DFT results

r2SCAN predicts that a neutral vacancy on the W sublattice in orthorhombic Sc2WO6 in No. 60 (W-rich) has an E_f of 16.1 eV.
r2SCAN predicts that a neutral vacancy on the O sublattice in orthorhombic NiGaAlO4 in No. 74 (O-rich) has an E_f of 4.8 eV.
HSE06 predicts that a neutral vacancy on the Se sublattice in rhombohedral Zn4SeS3 in No. 160 (Se-rich) has an E_f of 3.3 eV.
r2SCAN predicts that a neutral vacancy on the O sublattice in orthorhombic Sr8V6O19 in No. 38 (O-rich) has an E_f of 4.3 eV.
r2SCAN predicts that a neutral vacancy on the N sublattice in rhombohedral Ga2Hf5N3 in No. 166 (N-rich) has an E_f of 3.9 eV.
r2SCAN predicts that a neutral vacancy on the N sublattice in tetragonal HfTa2N in No. 129 (N-rich) has an E_f of 3.4 eV.
r2SCAN predicts that a neutral vacancy on the Zn sublattice in orthorhombic MgZn2S3 in No. 36 (Zn-rich) has an E_f of 4.7 eV.
r2SCAN predicts that a neutral vacancy on the Ga sublattice in cubic Ga3AlP4 in No. 215 (Ga-rich) has an E_f of 4.9 eV.